DFT results

1. (001) surface of anatase TiO₂, initially clean, following adsorption of 5.5 HCl nm⁻², 1.28 nm² surface cell: r²SCAN+rVV10 (remark: a rebuilt layer, which a real surface needn't reach; from a provisional projection; the starting surface has a lower form) ⟨ICOHP⟩ of intact O–Ti back bonds before modification (lifted surface O bearing 2 added H) -7.91 eV, bond-averaged ICOHP after modification between a lifted surface O bound to 2 added H and the Ti neighbours to which it is still back-bonded -2.93 eV